DFT results

1. CuNa₅O₂Te [P4/mmm, No. 123]: HSE06 hybrid DFT theoretical band gap 2.63 eV
2. ordered Zr₂In₀.₅Al₀.₅ [P6̄m2, No. 187]: LAK formation energy -0.33 eV atom⁻¹
3. Sn5SSe3Te [I4mm], on the lattice of Pb5SSe3Te: HSE06 hybrid DFT theoretical band gap 0.49 eV
4. Zn₂Co₃Hf [P4/mmm, No. 123]: HSE06 hybrid DFT (remark: doubtful: the cell isn't fully relaxed) formation energy -0.20 eV atom⁻¹
5. Ga₂Te₅ [Cmc2₁, No. 36]: rVV10 volume per atom 33.3 Å^3/atom
6. AgNiY₂ [Amm2, No. 38], shear strain of +6.75% between the [001] and [100] directions: GGA-PBEsol (remark: without LO-TO splitting) highest-frequency Γ mode without LO–TO splitting 191 1/cm
7. Hg₂Cd₆Se₅Te₃ [P3m1, No. 156]: HSE06 hybrid DFT volume per atom 31.4 Å^3/atom
8. HfIn₂Cl₂Br₄ [C2/m, No. 12]: GGA-PBEsol (remark: without LO-TO splitting) highest-frequency Γ mode without LO–TO splitting 297 1/cm
9. Sn₂Al₂Ba [I4/mmm, No. 139]: GGA-PBEsol DOS within ~0.2 eV of EF 0.319 states/eV per atom, direction-averaged ωp 4.589 eV, in-plane Drude plasma frequency 4.558 eV, unscreened plasma frequency along c 4.650 eV, bulk resistivity × MFP, directional mean 20.97 10⁻¹⁶ Ω m², ρλ perpendicular to the c-axis 21.87 10⁻¹⁶ Ω m²
10. Au₂ScLuO₆ [P2/m, No. 10], at the lattice parameters of ScGaAu₂O₆: vdW-DF-C09 theoretical band gap 0.33 eV
11. CuAu₂Ta [P4/mmm, No. 123]: mBEEF formation energy -0.12 eV atom⁻¹
12. BiLi₄K₂Sb [Pmm2, No. 25], [001] axis strained uniaxially by -0.75%: MACE-MPA-0 (machine-learned potential) (remark: without LO-TO splitting) highest-frequency Γ mode without LO–TO splitting 375 1/cm
13. AlNb₂TiC₃ [R3m, No. 160]: optB86b-vdW DOS within ~0.2 eV of EF 0.631 states/eV per atom
14. cubic MgO₂, under biaxial strain of -0.5% in the (001) plane: GGA-PBEsol static k value 6.4
15. OsAsSb [Pmn21]: GGA-PBEsol volume per atom 19.0 Å^3/atom
16. HfSnSi2O8 [I-4m2]: GGA-PBEsol K0 214 GPa
17. Ga₃AlCo₄Y₂ [Amm2, No. 38], at the lattice parameters of Y₂Rh₄AlGa₃: r2SCAN meta-GGA average distance from each atom to its closest neighbor 2.548 Å, ⟨dNN⟩ (Co site, 4-fold coordination) 2.379 Å
18. AlTiY [P4/nmm, No. 129]: optB88-vdW formation energy -0.25 eV atom⁻¹
19. SrCdSi [P63/mmc], on the lattice of SrAgSi: r2SCAN meta-GGA electrical resistivity at 300 K 98.7 μΩ cm
20. Al₃Cu₄Hf [P4/mmm, No. 123], at the lattice parameters of HfIr₄Al₃: HISS DOS within ~0.2 eV of EF 0.255 states/eV per atom
21. NiK₂F₂Br₂ [C2/m, No. 12]: GGA-PBEsol K0 26 GPa
22. LaCuAl [Imm2]: r2SCAN meta-GGA formation energy -0.36 eV atom⁻¹
23. BiAsSeTe₂ [R3̄m, No. 166]: r2SCAN+rVV10 calculated density 6.927 g cm⁻³, average distance from each atom to its closest neighbor 2.917 Å, cell parameter a 4.131 Å, c lattice constant 60.16 Å, ⟨dNN⟩ (As site, 6-fold coordination) 2.859 Å
24. Al₂AgAu₂La [P3̄m1, No. 164]: r2SCAN meta-GGA calculated density 9.363 g cm⁻³, average distance from each atom to its closest neighbor 2.742 Å, cell parameter a 4.433 Å, c lattice constant 7.240 Å, ⟨dNN⟩ (La site, 14-fold coordination) 3.433 Å